Simulation summary

When CaMo3O(PO4)3 [P21/m, monoclinic] is calculated with r²SCAN+U shifted to the HSE06 gap, the refractive index at 589 nm (at 25° from c) is 1.83, the refractive index at 589 nm (along b) is 1.86 and the refractive index at 589 nm (at 34° from a) is 1.89. We ran r²SCAN shifted to the HSE06 gap with spin–orbit coupling on Na4BaBi2 [R-3m, rhombohedral] and found that its refractive index at 589 nm (across c) is 3.13 and its refractive index at 589 nm (along c) is 3.17. When Sc3SbO7 [C2221, orthorhombic] is calculated with r²SCAN shifted to the HSE06 gap, the refractive index at 589 nm (along a) is 2.03, the refractive index at 589 nm (along b) is 2.04 and the refractive index at 589 nm (along c) is 2.02. When RbCaTmBr6 [P-31c, trigonal] is calculated with r²SCAN+rVV10 shifted to the HSE06 gap, the refractive index at 589 nm (across c) is 1.75 and the refractive index at 589 nm (along c) is 1.74. When C2H10Cl2N2 [P21/c] is calculated with r²SCAN+rVV10 shifted to the HSE06 gap, the refractive index at 589 nm (at 11° from a) is 1.65, the refractive index at 589 nm (along b) is 1.66 and the refractive index at 589 nm (at 12° from c) is 1.68. We ran r²SCAN+U shifted to the HSE06 gap on BiCoO(PO4) [P21/c] and found that its refractive index at 589 nm (at 39° from c) is 1.95, its refractive index at 589 nm (along b) is 1.99 and its refractive index at 589 nm (at 16° from a) is 1.99. We ran r²SCAN+U shifted to the HSE06 gap on Mn2TiV3(PO4)6 [P1, triclinic] and found that its refractive index at 589 nm (at 42° from c) is 1.74, its refractive index at 589 nm (at 49° from c) is 1.83 and its refractive index at 589 nm (at 32° from b) is 1.87. We ran r²SCAN+rVV10 shifted to the HSE06 gap on C16H18Cu3N2O18P4 [P-1, triclinic] and found that its refractive index at 589 nm (at 32° from a) is 1.56, its refractive index at 589 nm (at 44° from c) is 1.75 and its refractive index at 589 nm (at 49° from b) is 1.84. When CsSeO2Cl [P21/m, monoclinic] is calculated with r²SCAN shifted to the HSE06 gap, the refractive index at 589 nm (along c) is 1.66, the refractive index at 589 nm (along b) is 1.79 and the refractive index at 589 nm (perpendicular to the bc plane) is 2.24. When FrYTe2 [R-3m] is calculated with r²SCAN+rVV10 shifted to the HSE06 gap, the refractive index at 589 nm (across c) is 2.81 and the refractive index at 589 nm (along c) is 2.70. When NbO(PO4) [Cc, monoclinic] is calculated with r²SCAN shifted to the HSE06 gap, the refractive index at 589 nm (at 29° from a) is 1.88, the refractive index at 589 nm (along b) is 1.89 and the refractive index at 589 nm (at 59° from c) is 2.05. When Li6CoOF6 [C2/m] is calculated with r²SCAN+U shifted to the HSE06 gap, the refractive index at 589 nm (perpendicular to the bc plane) is 1.47, the refractive index at 589 nm (along c) is 1.56 and the refractive index at 589 nm (along b) is 1.57. When C19H24Cl2N2O9 [P1] is calculated with r²SCAN+rVV10 shifted to the HSE06 gap, the refractive index at 589 nm (at 54° from c) is 1.61, the refractive index at 589 nm (at 35° from b) is 1.74 and the refractive index at 589 nm (at 29° from a) is 1.83. We ran r²SCAN+U shifted to the HSE06 gap on AcV3(BO3)4 [R3, rhombohedral] and found that its refractive index at 589 nm (across c) is 1.95 and its refractive index at 589 nm (along c) is 1.87. When LaMnInSe3 [Cmcm, orthorhombic] is calculated with r²SCAN+rVV10 shifted to the HSE06 gap, the refractive index at 589 nm (along a) is 3.23, the refractive index at 589 nm (along b) is 3.08 and the refractive index at 589 nm (along c) is 3.10. When Na2LaPuS4 [P2/m, monoclinic] is calculated with r²SCAN shifted to the HSE06 gap, the refractive index at 589 nm (nearly perpendicular to the bc plane) is 2.14, the refractive index at 589 nm (at 3° from c) is 2.35 and the refractive index at 589 nm (along b) is 2.40. We ran r²SCAN+rVV10 shifted to the HSE06 gap on C16H28N2NiO8 [P-1] and found that its refractive index at 589 nm (at 34° from b) is 1.58, its refractive index at 589 nm (at 22° from a) is 1.60 and its refractive index at 589 nm (at 49° from c) is 1.65. When Ba3Te2O9 [R-3c, rhombohedral] is calculated with r²SCAN shifted to the HSE06 gap, the refractive index at 589 nm (across c) is 1.92 and the refractive index at 589 nm (along c) is 1.90. When AgTa2F11 [Ibam] is calculated with r²SCAN shifted to the HSE06 gap, the refractive index at 589 nm (along a) is 1.53, the refractive index at 589 nm (along b) is 1.59 and the refractive index at 589 nm (along c) is 1.58. We ran r²SCAN shifted to the HSE06 gap on CsRbGeO2S [C2/m, monoclinic] and found that its refractive index at 589 nm (along b) is 1.72, its refractive index at 589 nm (nearly perpendicular to the bc plane) is 1.79 and its refractive index at 589 nm (at 5° from c) is 1.89. We ran r²SCAN+rVV10 shifted to the HSE06 gap on C24H28F10N2O6 [P-1, triclinic] and found that its refractive index at 589 nm (at 43° from c) is 1.49, its refractive index at 589 nm (at 48° from b) is 1.68 and its refractive index at 589 nm (at 30° from a) is 1.73. We ran r²SCAN+rVV10 shifted to the HSE06 gap on CaCO3·H2O [P31, trigonal] and found that its refractive index at 589 nm (across c) is 1.63 and its refractive index at 589 nm (along c) is 1.58. We ran r²SCAN+rVV10 shifted to the HSE06 gap on SnI2 [C2/m, monoclinic] and found that its refractive index at 589 nm (at 38° from c) is 3.03, its refractive index at 589 nm (at 40° from a) is 3.09 and its refractive index at 589 nm (along b) is 3.23. We ran r²SCAN shifted to the HSE06 gap on ordered Rb0.5Li0.5NdMo2O8 [C2/c, monoclinic] and found that its refractive index at 589 nm (along b) is 2.07, its refractive index at 589 nm (at 29° from c) is 2.08 and its refractive index at 589 nm (at 32° from a) is 2.11.